Compound & Symmetry & Method & Calculated band gap [eV] \\
\hline
Zr$_2$MgAs$_3$Cl & P4/mmm & DFT-PBEsol & 0.00 \\